Calculated properties

GaSb in F-43m, uniaxial tension along [111] superimposed on a constant hydrostatic tensile stress of 2 GPa, other stress components relaxed, stress and strain relative to the hydrostatic state by r²SCAN -> Ga-Sb bond length (most elongated bond of this type) under a tensile strain of 12.5% 3.008 angstrom, Ga-Sb bond length (most elongated bond of this type) under a tensile strain of 13.8% 3.061 angstrom, Ga-Sb bond length (most elongated bond of this type) under a tensile strain of 15% 3.111 angstrom, Ga-Sb bond length (most elongated bond of this type) under a tensile strain of 15.6% 3.143 angstrom, Ga-Sb bond length (most elongated bond of this type) under a tensile strain of 16.2% 3.175 angstrom, Ga-Sb bond length (most elongated bond of this type) under a tensile strain of 17.5% 3.242 angstrom